Simulation summary

[DFT-PBEsol] CoPt3 [C2/m], spins 90° spiral: average nearest-neighbor distance = 2.613 Å
[hybrid DFT (HSE06)] RhMnNi₂Se₈ [C2/m, #12], at a pressure of 4 GPa (remark: not the ground state): density of states within about 0.4 eV of the Fermi energy = 0.255 states/eV per atom, DOS spin polarization near EF = 35.14 %, largest local spin magnetic moment μ_spin = 3.613 μB
[rev-vdW-DF2] AlSe, sheet, -1% biaxial strain in its plane (remark: without LO-TO splitting): highest optical phonon frequency at Γ = 458 cm⁻¹
[DFT-PBEsol] MgCdZn₄S₆ [P3m1, #156]: density = 3.957 g/cm^3, average nearest-neighbor distance = 2.345 Å, unit cell dimension a = 3.866 Å, cell length c = 19.15 Å, mean distance between the sulfur site and the 4 closest atoms = 2.378 Å